Computed values

HSE06@PBE run on AlNaSiO4 (No. 173) finished: calculated band gap = 5.71 eV
DFT-PBEsol run on BeTi (Pm-3m) finished: calculated band gap = 0.00 eV
DFT-HSE06 run on Ge5SnN8 (Pm), +1% biaxial strain in the (100) plane, other dimensions held finished: calculated band gap = 2.53 eV
HSEsol run on ScInO3 (R3c), +1% biaxial strain in the (10-10) plane, other dimensions held finished: calculated band gap = 4.20 eV